| Formula | System | Method | Remark | Ionisation energy (polarization's positive face) [eV] | Ionisation energy (polarization's negative face) [eV] | Electron affinity (polarization's positive face) [eV] | Electron affinity (polarization's negative face) [eV] | Calculated band gap (counting any surface states) [eV] |
|---|---|---|---|---|---|---|---|---|
| freestanding ZrO2 membrane with (111) faces and 6 cation layers, derived from the polar oIII polymorph (Pca2_1) | polar axis c, with 1 × (OH⁻ added on the positive face and H⁺ added on the negative face), doped with 1 Ti for Zr per 46 Å² cell, dopants in the outermost cation layer at the polarization's negative face | r2SCAN+rVV10 | not checked against measurements; sensitive to the arrangement of H; the k-mesh can miss a band edge | 6.53 | 6.20 | 3.33 | 3.01 | 3.20 |